Calculated properties

crystal, space group, theory, result
rhombohedral MnFe6Co, R-3m, r2SCAN, worst-axis ρ0λ 14.8 ×10⁻¹⁶ Ω m²; spin polarization P of the electric current 80 %
monoclinic Ni8GaAs2, C2/m, r2SCAN, hyperbolic window width 0.00 eV; average interband contribution to Im(ε) in the 800–2500 nm range 41
tetragonal Rb2FeIF6, I4/mmm, r²SCAN+U, electron effective mass m* 4.60 m0
TaMoTe4, Pmn21, r²SCAN+rVV10, real part of the dielectric constant at a wavelength of 633 nm 7.6; ε″(633 nm) 11